Computed values

DFT (r2SCAN) gives Mn1 O6 Pt1 Rh1 (P$\bar{3}$1c, no. 163) a ΔH$_f$ of -1.03 eV/atom. DFT (r2SCAN) gives Al1 Cu1 In1 (P4/nmm, no. 129) a ΔH$_f$ of -0.10 eV/atom. DFT (r2SCAN) predicts that La1 Ni2 Si1 (Cmcm, no. 63) has a ΔH$_f$ of -0.62 eV/atom. DFT (r2SCAN) predicts that Cs1 K1 O5 Rb2 Sb2 (Cm, no. 8) has a ΔH$_f$ of -1.65 eV/atom. r2SCAN+rVV10 gives Ag2 Ba1 S2 Si1 Te2 (C2, no. 5) a ΔH$_f$ of -0.82 eV/atom. DFT (r2SCAN) predicts that Cu7 Si2 (P$\bar{3}$m1, no. 164) has a ΔH$_f$ of -0.02 eV/atom. r2SCAN+rVV10 gives Cs1 Mn1 Se2 (C2/c, no. 15) a ΔH$_f$ of -1.08 eV/atom. r2SCAN+rVV10 gives Sr2ScSb2 (Ibam) a ΔH$_f$ of -1.10 eV/atom. DFT (r2SCAN) gives Au1 Ga2 Sc1 (P4/mmm, no. 123) a ΔH$_f$ of -0.57 eV/atom. r2SCAN+rVV10 predicts that Au1 Pd2 Te6 (P$\bar{3}$1m, no. 162) has a ΔH$_f$ of -0.25 eV/atom. r2SCAN+rVV10 gives La1 Sb1 Zn1 (P3m1, no. 156) a ΔH$_f$ of -0.91 eV/atom. r2SCAN+U predicts that Ba2 K3 O6 Pu1 (C2/m, no. 12) has a ΔH$_f$ of -2.55 eV/atom. DFT (r2SCAN) gives Cu2 La1 Pd10 (Fmmm, no. 69) a ΔH$_f$ of -0.29 eV/atom. DFT (r2SCAN) gives CaBiTaO5 (Pbca) a ΔH$_f$ of -2.67 eV/atom. r2SCAN+rVV10 gives Cs2 Eu1 H4 (I4/mmm, no. 139) a ΔH$_f$ of -0.42 eV/atom. r2SCAN+rVV10 gives CsPuSnSe3 (P21/m) a ΔH$_f$ of -1.36 eV/atom. r2SCAN+rVV10 gives C11H10ClNO2S (P-1) a ΔH$_f$ of -0.16 eV/atom. DFT (r2SCAN) gives Be1 Ca2 N2 (I4/mmm, no. 139) a ΔH$_f$ of -1.15 eV/atom. r2SCAN+rVV10 predicts that H2 S2 Se1 Th2 (R$\bar{3}$m, no. 166) has a ΔH$_f$ of -1.66 eV/atom. DFT (r2SCAN) predicts that Au8 Sn1 Zn2 (C2/m, no. 12) has a ΔH$_f$ of -0.10 eV/atom. r2SCAN+rVV10 gives Br6 Hg1 Pb1 Pu1 (P312, no. 149) a ΔH$_f$ of -1.18 eV/atom. r2SCAN+rVV10 predicts that As1 Ni2 Te2 (P6$_3$/mmc, no. 194) has a ΔH$_f$ of -0.26 eV/atom. r2SCAN+rVV10 predicts that Ce3 K4 Na1 Se8 (R$\bar{3}$m, no. 166) has a ΔH$_f$ of -1.79 eV/atom. r2SCAN+rVV10 gives Ac2 Np1 Rb2 S6 (C2/m, no. 12) a ΔH$_f$ of -2.06 eV/atom.